| Crystal | Space group | Case | Functional | Ionization potential (IP) [eV] |
|---|---|---|---|---|
| (001)-oriented V2O5 surface | P4/n | - | DFT-r2SCAN | 7.89 |
| (102)-oriented Li4Mn(PO4)P surface | P-421m | - | DFT-r2SCAN | 3.43 |
| (100)-oriented La2O3 surface | Pbcn | - | DFT-r2SCAN | 3.92 |
| (0001)-oriented Cs3Sb2Br9 surface | P-3m1 | - | DFT-r2SCAN | 5.64 |
| GeO2 | Pa-3 | (111) surface | DFT-r2SCAN | 8.27 |
| (001)-oriented Mn2MoO5 surface | I41/amd | - | DFT-r2SCAN | 4.35 |
| GaF3 | R-3c | (01-12) surface | DFT-r2SCAN | 10.11 |
| (10-10)-oriented AgF3 surface | P6122 | - | DFT-r2SCAN | 9.58 |
| (100)-oriented BeB2C2 surface | Pmmn | - | DFT-r2SCAN | 3.70 |
| (0001)-oriented Mg2Al2Se5 surface | P-3m1 | - | r2SCAN+rVV10 | 5.18 |
| Ti2TcO6 | C2/m | (001) surface | DFT-r2SCAN | 6.23 |
| Nb2O2BrF5 | P-1 | (001) surface | r2SCAN+rVV10 | 8.30 |
| Si3N4 | P-3m1 | (0001) surface | DFT-r2SCAN | 7.07 |
| (20-1)-oriented BiAuO2 surface | C2/m | - | DFT-r2SCAN | 3.83 |
| (102)-oriented HgBeTe2 surface | I-42d | - | r2SCAN+rVV10 | 5.35 |
| Cs2SrHgBi2 | Pmc21 | (010) surface | DFT-r2SCAN | 2.08 |
| (001)-oriented RbFeMoO5 surface | P21 | - | DFT-r2SCAN | 5.87 |
| (100)-oriented YFeSiO5 surface | C2/c | - | DFT-r2SCAN | 5.70 |
| (001)-oriented α-Na2PtO3 surface | C2/c | - | DFT-r2SCAN | 1.29 |
| (201)-oriented Y2BeAl2O7 surface | P-421m | - | DFT-r2SCAN | 6.12 |
| SrMn3O4 | P63mc | (10-10) surface | r2SCAN+U | 2.79 |
| (11-20)-oriented In5BiSb3As surface | R3m | - | r2SCAN+rVV10 | 4.78 |
| (21-34)-oriented Lu3RhO6 surface | R-3 | - | r2SCAN+rVV10 | 3.91 |
| (100)-oriented Au3TaSe4 surface | P-43m | - | r2SCAN+rVV10 | 4.68 |
| (210)-oriented CO surface | Pnma | - | r2SCAN+rVV10 | 9.09 |
| (001)-oriented KNaMoO4 surface | Pnma | - | DFT-r2SCAN | 6.10 |
| (210)-oriented Ca2BN2H surface | Pnma | - | DFT-r2SCAN | 4.47 |
| jacobsite (MnFe2O4) | - | (100) facet | r2SCAN+U | 5.16 |
| (010)-oriented SbF3 surface | Ama2 | - | DFT-r2SCAN | 7.94 |
| (0001)-oriented MoP2S2 surface | P-3m1 | - | r2SCAN+rVV10 | 5.47 |
| breyite (CaSiO3) | P-1 | (001) facet | DFT-r2SCAN | 6.59 |
| NaBaAlTeO6 | F-43m | (110) surface | DFT-r2SCAN | 6.28 |